* gallium nitride, vacancy–Si defect pair (V_{Ga}–Si_{Ga}), charge +1, spin 3/2, about C1 symmetry, nucleus: Ga with 4 N at 1.92 to 1.98 Å, 5.16 Å from the atom with the most spin: DD-PBE0 on HSE06 geometries (remark: a state with opposed spins is lower; the ground state is unsure; the isotropic part lacks core polarization) isotropic hf interaction constant a of ⁶⁹Ga -36.3 MHz, b(⁶⁹Ga) (axial hf term, A∥ = a + 2b) -0.43 MHz